rev-vdW-DF2 gives the reaction Mo((CH3)3CN)2* → Mo(CH3C(CH2)(CH3)N)((CH3)3CN)* + H* on Mo(110) (remark: this method missed its lab check; a ligand is bound by another atom than usual) an activation barrier from the adsorbed reactant of 0.64 eV.
r2SCAN+rVV10//rev-vdW-DF2 predicts that the surface step SiH2OC(CH3)(CHC(CH3)(O))* → SiHOC(CH3)(CHC(CH3)(O))* + H* on the Rh(211) surface (remark: the same calculation in rev-vdW-DF2 missed its lab check; the slab's lower magnetic state isn't used) has an activation barrier from the adsorbed reactant of 0.01 eV.
rev-vdW-DF2 gives the reaction Ru(cymene)(chd)* → Ru(chd)* + cymene* on Ru(10-15) (chd: 1,3-cyclohexadiene, cymene: p-cymene) (remark: this method missed its lab check; the barrier may be far too high, as the path may not begin at the reactant's lowest pose) an activation barrier from the adsorbed reactant of 1.02 eV and an energy of the transition state relative to the gas-phase reactant of -4.65 eV.
RPBE//rev-vdW-DF2 predicts that the reaction Sc(cyclo[CCHCHCHCH])* → Sc* + cyclo[CCHCHCHCH]* on Al/Sc-terminated Al3Sc(111) precovered with 13.8 Al per nm² (1.16 nm² cell) (remark: the surface itself rearranges; DFT didn't follow the whole path) has an activation barrier from the adsorbed reactant of 2.70 eV.
rev-vdW-DF2 gives the dissociation of adsorbed SiCl2CH3 into adsorbed CH3 and SiCl2 on the Si-terminated C54 TiSi2(111) surface (remark: this method missed its lab check) an activation barrier from the adsorbed reactant of 0.86 eV.
r2SCAN+rVV10//rev-vdW-DF2 predicts that the reaction MoCl* → Mo* + Cl* on Mo/Si-terminated tetragonal MoSi2(110) (remark: the same calculation in rev-vdW-DF2 missed its lab check) has an activation barrier from the adsorbed reactant of 0.96 eV.
optB88-vdW//rev-vdW-DF2 predicts that the reaction Ir(CH2CHCHCH2)(Cp)* → Ir(CH2CHCHCH2)* + (Cp)* on Ir(111) (remark: the same calculation in rev-vdW-DF2 missed its lab check; the saddle is mainly another motion than the bond's breaking) has an activation barrier from the adsorbed reactant of 0.80 eV and an energy of the transition state relative to the gas-phase reactant of -0.26 eV.
RPBE//rev-vdW-DF2 gives H abstraction from adsorbed cyclo[CH(SiH3)CHCHCHCH] giving adsorbed cyclo[CH(SiH2)CHCHCHCH] and adsorbed H on Ru/Si-terminated CsCl-type RuSi(110) (remark: it probably has a faster way to split) an activation barrier from the adsorbed reactant of 0.30 eV and an energy of the transition state relative to the gas-phase reactant of -0.44 eV.
rev-vdW-DF2 predicts that the dissociation of adsorbed CH3CHCH into adsorbed CH3CCH and H on Cu(111) (remark: this method missed its lab check) has an activation barrier from the adsorbed reactant of 0.88 eV.